GeSi11 (space group P1), Ga substituting for Si (site 4 of 6), 1 in 33 | SCAN (remark: doubtful: it includes the strain energy of another functional's geometry) | substitution energy E_sub 0.8 eV
ordered Al0.75Ga0.25P0.75As0.25 (space group Amm2) | GGA-PBEsol (remark: doubtful) | ⟨ε∞⟩ 9.281 | mean long-wavelength refractive index 3.046
InAlO3 (space group R3m), neutral Al-on-In antisite, vs. pure elements, 35 atoms/cell | r²SCAN (remark: doubtful: it includes the strain energy of another functional's geometry) | ΔEf -2.7 eV
Fe4Co (space group R-3m), Mn substituting for Co, 25% Mn | MS2 | N(E) within ~0.4 eV of EF 0.592 states/eV per atom | spin polarization near EF -3.06 % | total spin magnetic moment of the cell 44.24 μ_B | maximum local spin moment 2.631 μ_B